DFT results

## a single Ru adatom at an A step (with a square microfacet), with Ag in every third site of its edge, of Ru(0001)
DFT (PBEsol) results
remark: the same calculation in r2SCAN+rVV10 missed its lab check on barriers; the adatom is metastable, as it's lower once it enters or rearranges the surface; the added element's arrangement is assumed
hopping barrier on the upper terrace: 0.993 eV
hopping barrier along the step's foot: 1.699 eV
barrier for descending the step by a hop, from its upper edge: 1.051 eV
Ehrlich-Schwoebel barrier by a hop (descent saddle less terrace saddle): 0.528 eV
barrier for descending the step by exchange, from its upper edge: 0.484 eV
Ehrlich-Schwoebel barrier by exchange (descent saddle less terrace saddle): -0.040 eV

## low quartz (O₂Si), hydrogen–vacancy complex (Hᵢ–V_O), charge -1, atom: Si with 1 H at 1.53 Å, 3 O at 1.69 to 1.77 Å and 1 Si at 2.43 Å, 1.2 Å from the defect
DFT (r2SCAN) results
Bader charge of Si (ground state): 2.79 e
change in the Bader charge of Si (from the perfect crystal): -0.44 e

## a-Al₂O₃ with an OH site density of 7.2 sites/nm², reaction [C2H3O2]* + WF6 → F* + [C2H3O2]WF5* at a full inhibitor layer of acetic acid (bound by AcOH + OH* → C2H3O2* + H2O; 5.4 per nm²), 1.11 nm² supercell, gas pressure 10 Pa
transition-state theory on optB88-vdW//r²SCAN+rVV10 results
remark: not checked against measurements; an unconfirmed saddle; one patch of a glass that a learned potential made; other bonds change too; the reference layer relaxed to a lower form; the slab has a lower form; with estimated vibrations
Arrhenius activation energy of the reaction from the adsorbed state (400 °C): 1.37 eV
log10 of the rate constant of the reaction from the adsorbed state in s⁻¹ (400 °C): 3.0
log10 of the reverse rate constant in s⁻¹ (400 °C): 7.0
log10 of the forward rate per site in s⁻¹, ignoring the reverse reaction (400 °C): -8.1

## mono-Cl-terminated Si(100)-(2×1) (one Cl bonded to each dimer atom), etch step (*Si)2SiCl2 → the surface without it + SiCl2(g) (SiCl2 leaving; once the site has reacted with 1 HCl), cell area 1.18 nm²
transition-state theory on r²SCAN+rVV10 results
remark: this method missed its lab check on barriers; includes the strain of a crowded layer; the products lie above the transition state
log10 of the rate constant of crossing the barrier in s⁻¹ (25 °C): -25.9
log10 of the rate constant of crossing the barrier in s⁻¹ (250 °C): -8.9
log10 of the rate constant of crossing the barrier in s⁻¹ (600 °C): 0.2